With TASK, we obtain for tetragonal Au4Pd4Zr in I4/mmm a density of states N(E) averaged over approximately EF ± 0.2 eV of 0.228 states/eV per atom.
Calculations on monoclinic ReVSe4 in Cm (at 4 GPa) with r2SCAN+D3(BJ) yield a density of states N(E) averaged over approximately EF ± 0.2 eV of 0.335 states/eV per atom.
With r2SCAN+rVV10, we obtain for hexagonal MoHfSi in P-62m a density of states N(E) averaged over approximately EF ± 0.2 eV of 0.975 states/eV per atom.
With MS0, we obtain for tetragonal HfCo2Ge2 in I4/mmm a density of states N(E) averaged over approximately EF ± 0.2 eV of 0.414 states/eV per atom.